monoclinic NaGaCl$_{3}$Br (No. 8), uniaxial [010] strain of -3.6%, laterally clamped
functional: GGA-PBEsol
energy relative to the unstrained cell: 2.717 meV/atom
uniaxial stress, positive in tension: -0.530 GPa

triclinic CoNiV$_{4}$Se$_{8}$ (No. 2), at 15 GPa
functional: GGA-PBEsol
density of states within about 0.4 eV of the Fermi level: 0.625 states/eV per atom

orthorhombic KGe$_{6}$ (No. 63)
functional: HISS
calculated band gap: 0.00 eV

tetragonal ordered Zn$_{0.5}$Cd$_{0.5}$Te (No. 115), uniaxial strain ∥ [110]: +3%
functional: bond-order (force field)
energy relative to the unstrained cell: 3.522 meV/atom
uniaxial stress, positive in tension: 1.258 GPa